WC run on Mg2Sc2Zr [I4/mmm, #139] finished: average DOS within approximately ±0.2 eV of the Fermi level = 0.936 states/eV per atom